First-principles data

HfZrO4 in Pc, vacancy of O next to a vacancy of Zr, on the O site with 1 Hf + 2 Zr neighbours at a mean 2.11 Å, net spin 1 μB at charge -1 and 0 μB at charge -2 by HISS (remark: one charge is never the lowest (negative U); the host also self-traps holes; from an extrapolated curve; such barriers missed their lab check, and real ones can be far lower) => classical hole capture barrier at charge -2 from the configuration coordinate diagram 0.04 eV
monoclinic HfO₂, Hf vacancy complexed with an O vacancy (V_Hf–V_O), O site with Hf coordination number 3 and average bond distance 2.08 Å, supercell moment 1 μB for charge +1, 0 μB for charge 0 by r²SCAN (remark: such barriers missed their lab check, and real ones can be far lower) => classical electron capture barrier at charge +1 from the configuration coordinate diagram 2.45 eV
monoclinic ZrO2 in P21/c, As on O's site, on the O site with 4 Zr neighbours at a mean 2.21 Å, net spin 0 μB at charge +5 and 1 μB at charge +4, in a metastable form at charge +5 by DD-r2SCAN (remark: it has rearranged away from the named sites; one charge is never the lowest (negative U); an unsure charge correction; the carrier changes its orbital on the way; the host also self-traps holes; such barriers missed their lab check, and real ones can be far lower) => classical hole capture barrier at charge +4 from the configuration coordinate diagram 0.09 eV, ΔE_b for h⁺ capture (Marcus), initial charge state +4 0.00 eV
α-Al2O3 in R-3c, interstitial W, net spin 1 μB at charge -1 and 0 μB at charge -2 by r²SCAN (remark: one charge is never the lowest (negative U); such barriers missed their lab check, and real ones can be far lower) => classical electron capture barrier at charge -1 from the configuration coordinate diagram 0.00 eV, electron capture barrier from Marcus theory (initial charge state -1) 0.00 eV